* hafnium tantalum boride (HfTaB₂) (Amm2): r²SCAN shear elastic modulus 197 GPa, elastic modulus (E) 467 GPa
* palmierite-type Ba₃P₂O₈(0001)/rhombohedral Ga₂O₃(011̄2) heterostructure: r2SCAN+rVV10 with HSE06 band edges VBM of the film relative to the substrate 0.520 eV, CBM of the film relative to the substrate 2.94 eV
* Pd(001) bonded to Ta₂O₅(100): r2SCAN+rVV10 (remark: this method failed a lab check: a work of adhesion's change between two substrates) ideal work of separation 1.19 J m-2, metal–substrate work of adhesion W_a (not exceeding 2σ_metal) 1.19 J m-2, wetting angle 116 degrees
* Fm-3m Pd(100) on Pm-3m LaAlO3(100), fit 2: r2SCAN+rVV10 with HSE06 band edges (remark: this method failed a lab check: a barrier's change between two metals on one substrate) Schottky barrier height for electrons 2.08 eV, Schottky barrier height for holes 2.79 eV
* NaCa4B3N6 (Im-3m): r²SCAN theoretical bandgap energy 2.58 eV
* 2D heterostructure MoTeS/BiOBr: r2SCAN+rVV10 with HSE06 band edges (remark: this method failed a lab check: barrier for holes) VBM of the bottom layer relative to the top layer -1.68 eV
* face-centered cubic Pd(110)/bixbyite Dy₂O₃(110): r2SCAN+rVV10 minimum atom–atom distance between film and substrate 2.05 angstrom, interface dipole potential step ΔV 2.12 eV
* R-3m RbDyO2(10-14) on I-42d CuGaS2(110): r2SCAN+rVV10 with HSE06 band edges (remark: 4f levels left out) VBM of the film relative to the substrate -0.863 eV, CBM of the film relative to the substrate 1.99 eV
* cubic SrZrO₃(100)/tetragonal BaSrTi₂O₆(110) [perovskite (100)]: r2SCAN+rVV10 ideal work of separation 3.08 J m-2, minimum atom–atom distance between film and substrate 1.93 angstrom, interface dipole potential step ΔV -2.70 eV
* Pm-3m Cu3Au(100) on Fm-3m ZrN(100): r2SCAN+rVV10 ideal work of separation 2.44 J m-2, minimum atom–atom distance between film and substrate 2.08 angstrom, CPD 2.49 eV
* orthorhombic Pd₇Se₄(010)/monoclinic TiS₃(101) interface: r2SCAN+rVV10 with HSE06 band edges (remark: this method failed a lab check: a barrier's change between two metals on one substrate) Schottky barrier height for electrons 0.345 eV, Schottky barrier height for holes 0.741 eV
* cubic BaO(100)/orthorhombic Sr₃Sn₂O₇(100) heterostructure: r2SCAN+rVV10 with HSE06 band edges VBM of the film relative to the substrate 0.713 eV, CBM of the film relative to the substrate -0.190 eV